{"compound": "reaction Mo(CH2CHCH2)Cp(CO)2* → Mo(cyclo[CCHCHCHCH])(CH2CHCH2)(CO)2* + H* on Mo(110) precovered with 2.9 CH2CHCH2 per nm²", "system": "slab cell with a surface area of 1.75 nm²", "method": "optB88-vdW//rev-vdW-DF2", "remark": "the same calculation in rev-vdW-DF2 missed its lab check on clean surfaces' barriers; the layer rearranges into a higher form than its reference, and a lower one may exist; an adsorbed state may be short-lived; the search may have missed a lower arrangement of the layer", "activation barrier relative to the adsorbed reactant [eV]": 1.10}
{"compound": "surface reaction Ru(OH)_ads → RuO_ads + H_ads on single-crystal Ru(10-15)", "method": "r2SCAN+rVV10//rev-vdW-DF2", "remark": "the same calculation in rev-vdW-DF2 missed its lab check", "activation barrier relative to the adsorbed reactant [eV]": 1.16}